Simulation summary

r2SCAN run on IrSi (iridium monosilicide) [No. 62], Na_i diffusion, axes b < a < c (remark: not checked against measurements) finished: activation energy for migration in the [010] direction = 1.92 eV, migration energy for three-dimensional diffusion = 2.26 eV, formation energy of the highest transition state for Na migration, referenced to bulk Na = 5.07 eV, relative energy of the true interstitial configuration, referenced to the most stable configuration with the atom on a host site = 1.18 eV, migration barrier for purely interstitial diffusion, without occupying a host lattice site = 1.08 eV
harmonic transition-state theory on RPBE//rev-vdW-DF2 run on reaction Ni(acac)2* → Ni(acac)* + acac* on Al/Ni-terminated NiAl(110) precovered with 3.0 C2H5 per nm², 1.64 nm² cell, acac: acetylacetonate (remark: the path may rise further; only an estimate, as no saddle converged; may be too fast, as any rise to the separated fragments isn't counted; the reactant is unbound in this method, so this means little) finished: decadic logarithm of the forward rate coefficient in s⁻¹ at 200 °C = 2.5, decadic logarithm of the forward rate coefficient in s⁻¹ at 300 °C = 4.1, decadic logarithm of the forward rate coefficient in s⁻¹ at 400 °C = 5.2